Computed values

Crystal	System	Method	Remark	Number of s electrons gained within the atom's sphere on introducing the defect
amorphous In-Ga-Zn oxide (In:Ga:Zn = 1:2:1)	In atom (with a share of the trapped electrons; neighbours O at 2.14, 2.21, 2.33 and 2.42 Å; nearest metal Zn at 2.57 Å; 2.78 Å from the defect) at interstitial H (charge -1; as a hydroxyl; nearest metals Ga at 2.5 Å, Ga at 2.6 Å, Zn at 2.6 Å, In at 2.8 Å and Ga at 2.8 Å)	r2SCAN	a learned potential made the glass; it may ionize in a larger cell; metals trap two of the electrons, and in HSE06 such forms are almost never as stable as charge +1	0.19
amorphous-phase InGaZnO$_{4}$	In atom (with a share of the trapped electrons; neighbours O at 2.16, 2.17, 2.19 and 2.23 Å; nearest metal In at 2.81 Å; 1.52 Å from the defect) at an O vacancy (charge 0; the missing O was bonded to 3 In and 1 Zn; nearest metals In at 1.5 Å, In at 2.0 Å, In at 2.4 Å, Zn at 2.5 Å and Zn at 3.1 Å)	r2SCAN	a learned potential made the glass	0.13
amorphous Ga-Zn-O with Ga:Zn = 5:1	Ga atom (with a share of the trapped electrons; neighbours O at 1.95, 1.97, 1.99 and 2.17 Å; nearest metal Ga at 2.48 Å; 2.61 Å from the defect) at interstitial H (charge -1; as a hydroxyl; nearest metals Ga at 2.3 Å, Zn at 2.4 Å, Ga at 2.5 Å, Ga at 2.6 Å and Ga at 2.7 Å)	r2SCAN	a learned potential made the glass; metals trap two of the electrons, and in HSE06 such forms are almost never as stable as charge +1; includes a lasting rearrangement of the glass	0.06
amorphous Ga-Zn oxide (Ga:Zn = 1:1)	Zn atom (with a share of the trapped electrons; neighbours O at 1.99 and 2.01 Å; nearest metal Ga at 2.41 Å; 2.21 Å from the defect) at an O vacancy holding one H (charge -1; as H on metal; the missing O was bonded to 2 Ga and 2 Zn; nearest metals Zn at 1.9 Å, Ga at 2.1 Å, Ga at 2.1 Å, Zn at 2.2 Å and Zn at 3.2 Å)	r2SCAN	a learned potential made the glass; metals trap two of the electrons, and in HSE06 such forms are almost never as stable as charge +1	0.17
amorphous In-Ga oxide (In:Ga = 3:1)	In atom (with a share of the trapped electrons; neighbours O at 2.15, 2.18, 2.19 and 2.20 Å; nearest metal In at 2.97 Å; 2.79 Å from the defect) at interstitial H (charge -1; as a hydroxyl; nearest metals In at 2.5 Å, In at 2.7 Å, In at 2.7 Å, In at 2.7 Å and In at 2.8 Å)	r2SCAN	a learned potential made the glass; it may ionize in a larger cell; metals trap two of the electrons, and in HSE06 such forms are almost never as stable as charge +1	0.08
a-InGaZnO (In:Ga:Zn = 1:1:2)	In atom (with a share of the trapped electrons; neighbours O at 2.10, 2.15, 2.19 and 2.31 Å; nearest metal In at 2.80 Å; 2.64 Å from the defect) at interstitial H (charge -1; as a hydroxyl; nearest metals Ga at 2.4 Å, In at 2.6 Å, Zn at 2.9 Å, Ga at 3.1 Å and Ga at 3.3 Å)	r2SCAN	a learned potential made the glass; metals trap two of the electrons, and in HSE06 such forms are almost never as stable as charge +1; includes a lasting rearrangement of the glass	0.12
a-InGaZnO (In:Ga:Zn = 4:1:1)	In atom (with a share of the trapped electrons; neighbours O at 2.13, 2.20, 2.21 and 2.40 Å; nearest metal Ga at 2.66 Å; 1.93 Å from the defect) at an O vacancy (charge 0; the missing O was bonded to 1 In and 2 Ga; nearest metals Ga at 1.4 Å, In at 1.9 Å, Ga at 2.0 Å, In at 3.5 Å and In at 3.6 Å)	r2SCAN	a learned potential made the glass	0.12
amorphous Ga-Zn-O with Ga:Zn = 1:2	Ga atom (with a share of the trapped electrons; neighbours O at 1.90, 2.01 and 2.06 Å; nearest metal Zn at 2.57 Å; 1.47 Å from the defect) at an O vacancy (charge 0; the missing O was bonded to 1 Ga and 2 Zn; nearest metals Ga at 1.5 Å, Zn at 1.6 Å, Zn at 2.0 Å, Ga at 3.1 Å and Zn at 3.6 Å)	r2SCAN	a learned potential made the glass	0.12
a-InGaZnO (In:Ga:Zn = 2:1:2)	In atom (with a share of the trapped electrons; neighbours O at 2.12, 2.19, 2.39 and 2.42 Å; nearest metal In at 3.10 Å; 1.85 Å from the defect) at an O vacancy (charge 0; the missing O was bonded to 3 In; nearest metals In at 1.8 Å, In at 1.9 Å, In at 2.5 Å, In at 3.2 Å and Zn at 3.5 Å)	r2SCAN	a learned potential made the glass	0.14
a-InGaZnO (In:Ga:Zn = 4:2:3)	In atom (with a share of the trapped electrons; neighbours O at 2.17, 2.20, 2.26 and 2.28 Å; nearest metal In at 3.18 Å; 5.02 Å from the defect) at interstitial H (charge -1; as a hydroxyl; nearest metals Zn at 2.5 Å, In at 2.7 Å, In at 2.7 Å, In at 2.9 Å and Ga at 3.1 Å)	r2SCAN	a learned potential made the glass; it may ionize in a larger cell; metals trap two of the electrons, and in HSE06 such forms are almost never as stable as charge +1	0.12
a-InGaZnO (In:Ga:Zn = 1:1:4)	In atom (with a share of the trapped electrons; neighbours O at 2.07, 2.15 and 2.42 Å; nearest metal Zn at 2.80 Å; 2.72 Å from the defect) at interstitial H (charge -1; as a hydroxyl; nearest metals Zn at 2.5 Å, Zn at 2.6 Å, In at 2.7 Å, In at 2.8 Å and Zn at 2.9 Å)	r2SCAN	a learned potential made the glass; it may ionize in a larger cell; metals trap two of the electrons, and in HSE06 such forms are almost never as stable as charge +1	0.22
amorphous In-Zn-O with In:Zn = 1:2	In atom (with a share of the trapped electrons; neighbours O at 2.17, 2.19, 2.28, 2.28 and 2.41 Å; nearest metal Zn at 2.83 Å; 2.04 Å from the defect) at an O vacancy (charge 0; the missing O was bonded to 2 In and 3 Zn; nearest metals Zn at 2.0 Å, In at 2.0 Å, Zn at 2.1 Å, In at 2.2 Å and Zn at 2.5 Å)	r2SCAN	a learned potential made the glass; it may ionize in a larger cell	0.12
a-InGaZnO (In:Ga:Zn = 2:1:1)	In atom (with a share of the trapped electrons; neighbours O at 2.17 and 2.23 Å; nearest metal Ga at 3.01 Å; 3.64 Å from the defect) at an O vacancy holding one H (charge -1; as H on metal; the missing O was bonded to 1 In and 2 Ga; nearest metals Ga at 1.8 Å, In at 2.1 Å, Ga at 2.7 Å, In at 3.2 Å and Zn at 3.3 Å)	r2SCAN	a learned potential made the glass; it may ionize in a larger cell; metals trap two of the electrons, and in HSE06 such forms are almost never as stable as charge +1; includes a lasting rearrangement of the glass	0.34
a-InGaZnO (In:Ga:Zn = 10:1:1)	In atom (with a share of the trapped electrons; neighbours O at 2.03, 2.15, 2.16 and 2.29 Å; nearest metal In at 3.01 Å; 1.93 Å from the defect) at an O vacancy (charge 0; the missing O was bonded to 4 In; nearest metals In at 1.9 Å, In at 2.1 Å, In at 2.3 Å, In at 2.3 Å and In at 3.4 Å)	r2SCAN	a learned potential made the glass	0.08
amorphous Ga-Zn-O with Ga:Zn = 2:1	Ga atom (with a share of the trapped electrons; neighbours O at 1.88, 1.89 and 1.92 Å; nearest metal Ga at 2.41 Å; 4.38 Å from the defect) at interstitial H (charge -1; as a hydroxyl; nearest metals Ga at 2.5 Å, Ga at 2.5 Å, Zn at 2.9 Å, Ga at 3.0 Å and Ga at 3.2 Å)	r2SCAN	a learned potential made the glass; metals trap two of the electrons, and in HSE06 such forms are almost never as stable as charge +1; includes a lasting rearrangement of the glass	0.10
amorphous In-Ga-Zn oxide (In:Ga:Zn = 5:1:3)	In atom (with a share of the trapped electrons; neighbours O at 2.09, 2.11 and 2.19 Å; nearest metal In at 2.81 Å; 3.85 Å from the defect) at interstitial H (charge -1; as a hydroxyl; nearest metals Zn at 2.4 Å, Ga at 2.5 Å, In at 2.6 Å, In at 2.7 Å and In at 2.8 Å)	r2SCAN	a learned potential made the glass; metals trap two of the electrons, and in HSE06 such forms are almost never as stable as charge +1	0.17
a-InGaZnO (In:Ga:Zn = 3:1:2)	In atom (with a share of the trapped electrons; neighbours O at 2.23, 2.25, 2.28 and 2.30 Å; nearest metal Zn at 3.10 Å; 1.66 Å from the defect) at an O vacancy holding one H (charge -1; as H on metal; the missing O was bonded to 3 In and 1 Zn; nearest metals In at 1.7 Å, In at 2.1 Å, In at 2.5 Å, In at 2.7 Å and Zn at 3.7 Å)	r2SCAN	a learned potential made the glass; it may ionize in a larger cell; metals trap two of the electrons, and in HSE06 such forms are almost never as stable as charge +1	0.15
a-InGaZnO (In:Ga:Zn = 2:1:3)	Ga atom (with a share of the trapped electrons; neighbours O at 1.85, 1.93 and 1.98 Å; nearest metal Ga at 2.41 Å; 4.66 Å from the defect) at interstitial H (charge -1; as a hydroxyl; nearest metals Ga at 2.4 Å, Zn at 2.5 Å, Zn at 2.5 Å, In at 2.5 Å and Zn at 2.6 Å)	r2SCAN	a learned potential made the glass; it may ionize in a larger cell; metals trap two of the electrons, and in HSE06 such forms are almost never as stable as charge +1; includes a lasting rearrangement of the glass	0.16
amorphous In-Zn oxide (In:Zn = 1:1)	In atom (with a share of the trapped electrons; neighbours O at 2.08, 2.18, 2.33 and 2.57 Å; nearest metal Zn at 2.82 Å; 3.64 Å from the defect) at interstitial H (charge -1; as a hydroxyl; nearest metals Zn at 2.4 Å, Zn at 2.4 Å, Zn at 2.5 Å, In at 2.7 Å and In at 3.0 Å)	r2SCAN	a learned potential made the glass; it may ionize in a larger cell; metals trap two of the electrons, and in HSE06 such forms are almost never as stable as charge +1	0.16
amorphous In-Zn oxide (In:Zn = 1:5)	Zn atom (with a share of the trapped electrons; neighbours O at 2.04, 2.05 and 2.08 Å; nearest metal Zn at 2.70 Å; 1.51 Å from the defect) at an O vacancy (charge 0; the missing O was bonded to 4 Zn; nearest metals Zn at 1.5 Å, Zn at 1.8 Å, Zn at 2.0 Å, Zn at 2.4 Å and Zn at 3.2 Å)	r2SCAN	a learned potential made the glass	0.06
a-InGaZnO (In:Ga:Zn = 1:3:2)	Ga atom (with a share of the trapped electrons; neighbours O at 1.88, 1.90 and 2.03 Å; nearest metal Zn at 2.47 Å; 1.57 Å from the defect) at an O vacancy holding one H (charge -1; as H on metal; the missing O was bonded to 1 Ga and 3 Zn; nearest metals Ga at 1.6 Å, Zn at 1.6 Å, Ga at 2.0 Å, Ga at 3.2 Å and Ga at 3.3 Å)	r2SCAN	a learned potential made the glass; it may ionize in a larger cell; metals trap two of the electrons, and in HSE06 such forms are almost never as stable as charge +1	0.15
amorphous In-Ga-O with In:Ga = 1:2	In atom (with a share of the trapped electrons; neighbours O at 2.21, 2.28, 2.32 and 2.48 Å; nearest metal Ga at 2.95 Å; 1.77 Å from the defect) at an O vacancy (charge 0; the missing O was bonded to 2 In and 2 Ga; nearest metals Ga at 1.8 Å, In at 1.8 Å, Ga at 2.2 Å, In at 2.8 Å and Ga at 3.5 Å)	r2SCAN	a learned potential made the glass; includes a lasting rearrangement of the glass	0.24
amorphous In-Ga-O with In:Ga = 2:1	Ga atom (with a share of the trapped electrons; neighbours O at 1.88, 1.95 and 1.98 Å; nearest metal In at 2.60 Å; 2.37 Å from the defect) at interstitial H (charge -1; as a hydroxyl; nearest metals Ga at 2.4 Å, In at 2.7 Å, In at 2.8 Å, In at 2.8 Å and In at 3.2 Å)	r2SCAN	a learned potential made the glass; it may ionize in a larger cell; metals trap two of the electrons, and in HSE06 such forms are almost never as stable as charge +1	0.14
amorphous In-Ga-O with In:Ga = 1:1	In atom (with a share of the trapped electrons; neighbours O at 2.10, 2.17, 2.31 and 2.37 Å; nearest metal In at 2.78 Å; 2.68 Å from the defect) at interstitial H (charge -1; as a hydroxyl; nearest metals Ga at 2.5 Å, In at 2.7 Å, Ga at 2.8 Å, In at 3.1 Å and Ga at 3.3 Å)	r2SCAN	a learned potential made the glass; it may ionize in a larger cell; metals trap two of the electrons, and in HSE06 such forms are almost never as stable as charge +1; includes a lasting rearrangement of the glass	0.17